First-principles data

According to r²SCAN, an unsupported (100) film with a thickness of 1.85 nm, made of cubic Ag (space group Fm-3m, #225) (9 monolayers) has a geometry-optimised interlayer separation (layers 1 and 2 from the top) of 2.008 angstrom, a geometry-optimised interlayer separation (layers 2 and 3 from the top) of 2.062 angstrom and a geometry-optimised interlayer separation (layers 3 and 4 from the top) of 2.064 angstrom.

According to optB88-vdW on rev-vdW-DF2 geometries, an ordered monolayer of the carboxylic acid C9H18O2 (R-COOH → RCOO* + H*, R = octyl, H* on a surface anion) on pristine m-ZrO<sub>2</sub>(-111) (2.25 molecules/nm², 1 per cell) (remark: this kind of calculation missed its lab check; such changes were mostly too negative) has a work function change upon coating (vacuum level shift, no band bending) of -1.14 eV.

At the r²SCAN+rVV10 level, the band of the Si-H stretch of SiH bonded to three C (12 modes per cell) on 4H-SiC(0001), with one H on each top Si atom (1.0 nm² cell) shows an average length of the stretching bonds of 1.490 angstrom and a Cartesian spring constant between the bonded atoms along the internuclear axis of 15.8 eV/Å².

According to r²SCAN+rVV10, the reaction SiMe(NMe2)3 → SiMe(NMe2)2* + NMe2* (SiMe(NMe2)3 = tris(dimethylamino)(methyl)silane) on a-Al<sub>2</sub>O<sub>3</sub> with an OH site density of 7.2 sites/nm² (cell footprint 1.11 nm²) (remark: not checked against measurements; one patch of a glass that a learned potential made; other bonds change too; the slab has a lower form) has a reaction energy before product desorption, relative to the separated reactants of -1.32 eV.

At the binary-encounter-Bethe (BEB) theory on Hartree-Fock orbitals with an ωB97M-V threshold level, gaseous WCl5(SMe2) (name: pentachloro(dimethyl sulfide)tungsten) (remark: not checked against measurements; its ionization threshold is unsure; Hartree-Fock's electronic state may differ from DFT's) shows an electron-impact ionisation rate coefficient for Maxwellian electrons at kT = 2 eV of 4.9e-16 m³/s, an electron-impact ionisation rate coefficient for Maxwellian electrons at kT = 3 eV of 4.5e-15 m³/s, an electron-impact ionisation rate coefficient for Maxwellian electrons at kT = 5 eV of 3.3e-14 m³/s and an electron-impact ionisation rate coefficient for Maxwellian electrons at kT = 10 eV of 1.9e-13 m³/s.

At the r²SCAN+rVV10 level, atomic Cl on single-layer graphene (isolated adatom) (remark: not checked against measurements) shows an energy change on adsorbing an isolated atom on the surface (negative if bound) of -0.870 eV.

According to PBEsol, B20 RhGe (geometry optimized at the r²SCAN level) has a product of bulk resistivity and electron mean free path, ρ₀λ, for constant mean free path of 59.2 ×10⁻¹⁶ Ω m².

At the DD-RSH-CAM level, Mg in an interstitial position (Mg<sub>i</sub>) in zinc-blende GaAs (space group F-43m, #216) (remark: a lower state may be missing; spin-orbit coupling matters here, and is left out; a less sure level; may be too deep; this method missed its lab check) shows a (+2/+1) defect level above the top of the valence band of 1.48 eV and a (+2/+1) defect level below the bottom of the conduction band of 0.09 eV.

At the PBEsol on HSE06 geometries level, the mean line of the regular P atoms inside the In0.5Ga0.5P in a stack of pseudomorphic In0.5Ga0.5P on GaAs(001) (remark: one small model of the interface; the alloy is an ordered stand-in) shows a site-to-site standard deviation of the initial-state P 2p binding energy shift of 0.00 eV.

At the r²SCAN+rVV10 level, Ag4 cluster on defective freestanding 1L-MoS<sub>2</sub>, with 1 of every 16 top-face S atoms missing (lowest in energy among the flat-lying isomers) (remark: the flat form isn't level) shows a d<sub>min</sub>(Ag-Ag) in the cluster of 2.71 angstrom, a nearest-neighbor distance to a surface S atom of 2.56 angstrom, a sum of the Bader charges of the cluster atoms of 0.61 e, a total Hirshfeld spin moment of the cluster of 0.2 μB and a cluster adhesion energy referenced to the unrelaxed gas-phase cluster in its supported shape (positive means bound) of 3.50 eV.

At the r²SCAN-D4//ωB97X-D3(BJ) level, the gas-phase ion-pair formation e⁻ + Sb(CF3)Cl2 → Sb(CF3)Cl⁺ + Cl⁻ + e⁻ (remark: not checked against measurements) shows a thermodynamic energy threshold E<sub>thr</sub> at 0 K of 8.55 eV.

At the r²SCAN+rVV10 level, C<sub>2</sub>H<sub>2</sub> on H-terminated Si<sub>0.5</sub>Ge<sub>0.5</sub>(100)-(2×1), with one H per dimer atom (0.82 intact molecules per nm²) (remark: one random arrangement of the alloy; at best metastable, as a reacted form is lower in r2SCAN+rVV10) shows an adsorbate-induced shift of the vacuum level of -0.02 eV.

At the PBE0-D3(BJ)/SMD//B3LYP-D4 with no outer waters and a literature proton hydration energy level, the aqueous half-reaction [Ce(OH)3(H2O)4]⁺ + e⁻ ⇌ [Ce(OH)3(H2O)3] + H2O (remark: the same calculation in ωB97M-V/SMD missed its lab check; the method's mean absolute error on like measurements is 0.38 V) shows an E° vs SHE of 0.48 V.

According to ωB97M-V//ωB97X-D3(BJ), the reaction Co(SiH<sub>3</sub>)(CO)<sub>3</sub>(g) → Co(CO)<sub>3</sub>(g) + SiH<sub>3</sub>(g) (remark: not checked against measurements; the double hybrid and the other functionals disagree) has a bond strength (BDE, 0 K) of 1.99 eV.

At the PBE0-D3(BJ)//ωB97X-D3(BJ) level, the reaction InH<sub>2</sub>(NH<sub>2</sub>)(g) → InH<sub>2</sub>(g) + NH<sub>2</sub>(g) (remark: not checked against measurements) shows a bond strength (BDE, 0 K) of 3.16 eV.

According to r²SCAN, an O atom (bonded to 1 In, 1 Ga and 2 Zn; 3.76 Å from the defect) at interstitial H (charge +1; as a hydroxyl; nearest metals Zn at 2.3 Å, In at 2.6 Å, Ga at 2.6 Å, Zn at 2.7 Å and In at 3.0 Å) in a-InGaZnO<sub>4</sub> (cooling rate 270 K/ps) (remark: not checked against measurements; a learned potential made the glass; without the cell's charged background, about 0.2 eV higher per unit of positive charge; with the core hole its sign may differ) has an O 1s XPS binding energy shift (initial-state approximation) referenced to the mean of all O sites in the defect-free film of -0.04 eV and a change in the atom's initial-state O 1s binding energy on introducing the defect of 0.03 eV.